With HSE06 on r²SCAN geometries, we obtain for an O atom (bonded to 3 In; 2.84 Å from the defect) at an O vacancy holding one H (charge +1; as H on metal; the missing O was bonded to 2 In, 1 Ga and 1 Zn; nearest metals Zn at 1.8 Å, In at 2.0 Å, In at 2.1 Å, Ga at 2.8 Å and Ga at 3.5 Å) in In-Ga-Zn oxide (amorphous, 3:1:2 metal atomic ratio) (remark: such values missed their lab check; a learned potential made the glass) a C_Q (e²qQ/h) of ¹⁷O of 5.12 MHz. Calculations on an O atom (bonded to 3 In; 3.80 Å from the defect) at interstitial H (charge -1; as a hydroxyl; nearest metals Zn at 2.4 Å, Ga at 2.6 Å, In at 2.6 Å, In at 2.7 Å and Ga at 2.9 Å) in amorphous InGaZnO4 of low density (5.24 g/cm³) with LAK on r²SCAN geometries (remark: such values missed their lab check; a learned potential made the glass; metals trap two of the electrons, and in HSE06 such forms are almost never as stable as charge +1) yield a C_Q (e²qQ/h) of ¹⁷O of -2.59 MHz. Calculations on an O atom (bonded to 3 In and 1 Zn; 3.59 Å from the defect) at an O vacancy (charge 0; the missing O was bonded to 2 In and 2 Zn; nearest metals Zn at 1.6 Å, Zn at 1.9 Å, In at 2.1 Å, In at 2.5 Å and Ga at 3.4 Å) in In-Ga-Zn oxide (amorphous, 2:1:1 metal atomic ratio) with r2SCAN meta-GGA (remark: such values missed their lab check; a learned potential made the glass) yield a C_Q (e²qQ/h) of ¹⁷O of 3.71 MHz and an asymmetry parameter η of the electric field gradient tensor of 0.17. Calculations on an O atom (bonded to 2 In, 1 Ga and 1 Zn; 2.45 Å from the defect) at interstitial H (charge -1; as H on metal; nearest metals Ga at 1.8 Å, In at 2.0 Å, In at 2.7 Å, In at 3.0 Å and Ga at 3.0 Å) in In-Ga-Zn oxide (amorphous, 2:2:1 metal atomic ratio) with LAK on r²SCAN geometries (remark: such values missed their lab check; a learned potential made the glass; usually not the lowest form at this charge; the sign means little, as η is near 1) yield a C_Q (e²qQ/h) of ¹⁷O of -1.44 MHz. With LAK on r²SCAN geometries, we obtain for an O atom (bonded to 4 In; 3.33 Å from the defect) at an O vacancy holding one H (charge +1; as H on metal; the missing O was bonded to 3 In; nearest metals In at 1.9 Å, In at 2.3 Å, In at 2.4 Å, In at 3.4 Å and In at 4.0 Å) in amorphous In₂O₃ (remark: such values missed their lab check; a learned potential made the glass) a C_Q (e²qQ/h) of ¹⁷O of 4.32 MHz. Calculations on an O atom (bonded to 1 In, 1 Ga and 2 Zn; 2.68 Å from the defect) at an O vacancy holding one H (charge -1; as H on metal; the missing O was bonded to 1 In and 2 Zn; nearest metals Zn at 1.6 Å, Zn at 1.9 Å, In at 2.0 Å, Zn at 3.0 Å and Zn at 3.1 Å) in In-Ga-Zn oxide (amorphous, 1:1:2 metal atomic ratio) with LAK on r²SCAN geometries (remark: such values missed their lab check; a learned potential made the glass; it may ionize in a larger cell; metals trap two of the electrons, and in HSE06 such forms are almost never as stable as charge +1) yield a C_Q (e²qQ/h) of ¹⁷O of 2.26 MHz. With HSE06 on r²SCAN geometries, we obtain for an O atom (bonded to 2 In and 2 Ga; 2.43 Å from the defect) at interstitial H (charge -1; as H on metal; nearest metals In at 1.9 Å, In at 1.9 Å, Zn at 2.7 Å, In at 3.2 Å and In at 3.3 Å) in amorphous In-Ga-Zn oxide (In:Ga:Zn = 3:2:1) (remark: such values missed their lab check; a learned potential made the glass; usually not the lowest form at this charge) a C_Q (e²qQ/h) of ¹⁷O of 4.02 MHz. With HSE06 on r²SCAN geometries, we obtain for an O atom (bonded to 1 In, 1 Ga and 1 Zn; 3.25 Å from the defect) at interstitial H (charge +1; as a hydroxyl; nearest metals Ga at 2.3 Å, Zn at 2.4 Å, Zn at 2.7 Å, Zn at 2.7 Å and Ga at 3.2 Å) in In-Ga-Zn oxide (amorphous, 1:3:2 metal atomic ratio) (remark: such values missed their lab check; a learned potential made the glass) a C_Q (e²qQ/h) of ¹⁷O of 5.49 MHz. With LAK on r²SCAN geometries, we obtain for an O atom (bonded to 3 In and 2 Zn; 3.85 Å from the defect) at interstitial H (charge +1; as a hydroxyl; nearest metals Zn at 2.3 Å, In at 2.6 Å, In at 2.7 Å, In at 2.8 Å and In at 2.8 Å) in amorphous ternary oxide containing indium and zinc in a mole ratio of 2 to 1 (remark: such values missed their lab check; a learned potential made the glass) a C_Q (e²qQ/h) of ¹⁷O of 1.97 MHz. With HSE06 on r²SCAN geometries, we obtain for an O atom (bonded to 1 In and 3 Zn; 3.68 Å from the defect) at interstitial H (charge +1; as a hydroxyl; nearest metals Ga at 2.3 Å, Ga at 2.3 Å, Zn at 2.7 Å, In at 2.8 Å and Zn at 3.0 Å) in amorphous In-Ga-Zn oxide (In:Ga:Zn = 2:1:2) (remark: such values missed their lab check; a learned potential made the glass; the sign means little, as η is near 1) a C_Q (e²qQ/h) of ¹⁷O of 2.69 MHz. With r2SCAN meta-GGA, we obtain for an O atom (bonded to 3 In and 1 Zn; 3.28 Å from the defect) at interstitial H (charge +1; as a hydroxyl; nearest metals In at 2.3 Å, In at 2.5 Å, In at 2.6 Å, Ga at 2.6 Å and In at 3.2 Å) in In-Ga-Zn oxide (amorphous, 5:1:3 metal atomic ratio) (remark: such values missed their lab check; a learned potential made the glass) a C_Q (e²qQ/h) of ¹⁷O of -1.55 MHz and an asymmetry parameter η of the electric field gradient tensor of 0.77. Calculations on an O atom (bonded to 2 In and 1 Ga; 3.14 Å from the defect) at an O vacancy (charge +2; the missing O was bonded to 1 In, 1 Ga and 1 Zn; nearest metals Ga at 1.9 Å, In at 2.1 Å, Zn at 2.3 Å, Zn at 3.2 Å and Zn at 3.3 Å) in amorphous In-Ga-Zn oxide (In:Ga:Zn = 1:1:4) with r2SCAN meta-GGA (remark: such values missed their lab check; a learned potential made the glass; includes a lasting rearrangement of the glass) yield a C_Q (e²qQ/h) of ¹⁷O of 5.08 MHz and an asymmetry parameter η of the electric field gradient tensor of 0.28. With LAK on r²SCAN geometries, we obtain for an O atom (bonded to 3 In and 1 Zn; 3.14 Å from the defect) at an O vacancy (charge 0; the missing O was bonded to 2 In and 2 Zn; nearest metals Zn at 1.7 Å, In at 1.8 Å, In at 2.0 Å, Zn at 2.4 Å and Zn at 3.1 Å) in In-Ga-Zn oxide (amorphous, 5:1:6 metal atomic ratio) (remark: such values missed their lab check; a learned potential made the glass) a C_Q (e²qQ/h) of ¹⁷O of -1.63 MHz. With r2SCAN meta-GGA, we obtain for an O atom (bonded to 2 In and 1 Ga; 3.32 Å from the defect) at interstitial H (charge -1; as a hydroxyl; nearest metals Ga at 2.4 Å, Ga at 2.5 Å, Ga at 2.5 Å, Ga at 2.8 Å and In at 2.9 Å) in amorphous ternary oxide containing indium and gallium in a mole ratio of 1 to 1 (remark: such values missed their lab check; a learned potential made the glass; it may ionize in a larger cell; metals trap two of the electrons, and in HSE06 such forms are almost never as stable as charge +1; includes a lasting rearrangement of the glass) a C_Q (e²qQ/h) of ¹⁷O of 4.67 MHz and an asymmetry parameter η of the electric field gradient tensor of 0.72. With r2SCAN meta-GGA, we obtain for an O atom (bonded to 2 In and 1 Ga; 3.18 Å from the defect) at an O vacancy (charge 0; the missing O was bonded to 3 In and 1 Ga; nearest metals Ga at 1.5 Å, In at 1.8 Å, In at 2.4 Å, In at 3.3 Å and Ga at 3.3 Å) in amorphous ternary oxide containing indium and gallium in a mole ratio of 3 to 1 (remark: such values missed their lab check; a learned potential made the glass) a C_Q (e²qQ/h) of ¹⁷O of 2.86 MHz and an asymmetry parameter η of the electric field gradient tensor of 0.14. With HSE06 on r²SCAN geometries, we obtain for an O atom (bonded to 1 Ga and 3 Zn; 2.75 Å from the defect) at an O vacancy holding one H (charge -1; as H on metal; the missing O was bonded to 1 Ga and 3 Zn; nearest metals Ga at 1.5 Å, Zn at 1.7 Å, Zn at 1.8 Å, Zn at 2.0 Å and Ga at 3.3 Å) in amorphous Ga-Zn oxide (Ga:Zn = 1:1) (remark: such values missed their lab check; a learned potential made the glass; metals trap two of the electrons, and in HSE06 such forms are almost never as stable as charge +1) a C_Q (e²qQ/h) of ¹⁷O of 2.23 MHz. Calculations on an O atom (bonded to 3 Ga; 2.61 Å from the defect) at an O vacancy (charge 0; the missing O was bonded to 3 Ga; nearest metals Ga at 1.6 Å, Ga at 1.6 Å, Ga at 1.9 Å, Ga at 3.4 Å and Ga at 3.5 Å) in amorphous Ga₂O₃ with r2SCAN meta-GGA (remark: such values missed their lab check; a learned potential made the glass) yield a C_Q (e²qQ/h) of ¹⁷O of 4.64 MHz and an asymmetry parameter η of the electric field gradient tensor of 0.53. With HSE06 on r²SCAN geometries, we obtain for an O atom (bonded to 3 In and 1 Zn; 3.77 Å from the defect) at interstitial H (charge -1; as a hydroxyl; nearest metals In at 2.3 Å, Zn at 2.4 Å, In at 2.5 Å, Zn at 2.5 Å and In at 2.7 Å) in In-Ga-Zn oxide (amorphous, 4:1:1 metal atomic ratio) (remark: such values missed their lab check; a learned potential made the glass; it may ionize in a larger cell; metals trap two of the electrons, and in HSE06 such forms are almost never as stable as charge +1) a C_Q (e²qQ/h) of ¹⁷O of 1.72 MHz. With r2SCAN meta-GGA, we obtain for an O atom (bonded to 1 Ga and 3 Zn; 3.46 Å from the defect) at interstitial H (charge -1; as H on metal; nearest metals Zn at 1.6 Å, Zn at 1.9 Å, Zn at 2.8 Å, Zn at 3.0 Å and In at 3.1 Å) in In-Ga-Zn oxide (amorphous, 2:1:3 metal atomic ratio) (remark: such values missed their lab check; a learned potential made the glass; the structure isn't a minimum in HSE06; usually not the lowest form at this charge) a C_Q (e²qQ/h) of ¹⁷O of -2.55 MHz and an asymmetry parameter η of the electric field gradient tensor of 0.42. Calculations on an O atom (bonded to 3 In and 1 Ga; 3.59 Å from the defect) at interstitial H (charge +1; as a hydroxyl; nearest metals Ga at 2.5 Å, Ga at 2.6 Å, In at 2.7 Å, In at 2.8 Å and In at 2.9 Å) in amorphous ternary oxide containing indium and gallium in a mole ratio of 2 to 1 with LAK on r²SCAN geometries (remark: such values missed their lab check; a learned potential made the glass) yield a C_Q (e²qQ/h) of ¹⁷O of 1.72 MHz. Calculations on an O atom (bonded to 1 In and 1 Ga at 1.80 to 2.03 Å) in amorphous In-Ga-Zn oxide (In:Ga:Zn = 1:4:1) (defect-free, quenched sample 2) with LAK on r²SCAN geometries (remark: such values missed their lab check; a learned potential made the glass) yield a C_Q (e²qQ/h) of ¹⁷O of 4.68 MHz. With r2SCAN meta-GGA, we obtain for an O atom (bonded to 4 Zn; 3.93 Å from the defect) at interstitial H (charge +1; as a hydroxyl; nearest metals Zn at 2.5 Å, Zn at 2.7 Å, Zn at 2.8 Å, Ga at 2.8 Å and Ga at 3.1 Å) in amorphous ternary oxide containing gallium and zinc in a mole ratio of 1 to 2 (remark: such values missed their lab check; a learned potential made the glass; includes a lasting rearrangement of the glass) a C_Q (e²qQ/h) of ¹⁷O of 3.17 MHz and an asymmetry parameter η of the electric field gradient tensor of 0.64. Calculations on an O atom (bonded to 1 In, 1 Ga and 1 Zn; 2.92 Å from the defect) at an O vacancy (charge +2; the missing O was bonded to 2 In and 2 Zn; nearest metals Zn at 2.2 Å, Zn at 2.7 Å, In at 2.9 Å, Ga at 3.1 Å and Ga at 3.1 Å) in In-Ga-Zn oxide (amorphous, 3:1:1 metal atomic ratio) with LAK on r²SCAN geometries (remark: such values missed their lab check; a learned potential made the glass) yield a C_Q (e²qQ/h) of ¹⁷O of 5.43 MHz. Calculations on an O atom (bonded to 1 In and 3 Zn; 3.31 Å from the defect) at an O vacancy holding two H (charge +2; as one H on metal and a hydroxyl; the missing O was bonded to 3 In; nearest metals In at 2.1 Å, In at 2.2 Å, In at 2.9 Å, Zn at 3.5 Å and In at 3.6 Å) in amorphous ternary oxide containing indium and zinc in a mole ratio of 1 to 5 with r2SCAN meta-GGA (remark: such values missed their lab check; a learned potential made the glass) yield a C_Q (e²qQ/h) of ¹⁷O of 3.49 MHz and an asymmetry parameter η of the electric field gradient tensor of 0.38.